Computed values

| formula | space group | method | remark | enthalpy of mixing ΔH_mix from the I4/mmm end members Cs2CuMnCl6 and Cs2CuMnI6 [meV/atom] |
|---|---|---|---|---|
| Cs2CuMnI2Cl4 | Fmmm | HSE06 | doubtful: it includes the strain energy of another functional's geometry | -5.025 |